DFT results

Cu3Bi2O8 (#14) | r2SCAN+U | states at the Fermi level per eV per atom of its element (Bi 6s) 0.33 | states at the Fermi level per eV per atom of its element (Bi 6p) 0.058 | states at the Fermi level per eV per atom of its element (Cu 3d) 0.19 | states at the Fermi level per eV per atom of its element (O 2p) 0.36